learned potential, on a structure that it relaxed and DFT didn't gives the (001) facet of K₉Ca₃Rh₄Si₄ in P4/mmm, no. 123 a machine-learning force field (MLFF) adsorption energy ΔE_ads of H at a geometry relaxed only with the MLFF of -0.14 eV, an adsorption energy of CO predicted by a machine-learned interatomic potential on its own optimized structure, with no DFT optimization of -1.05 eV and an E_ads(H) − E_ads(CO) (ML potential energies and geometry, not DFT-relaxed) of 0.91 eV.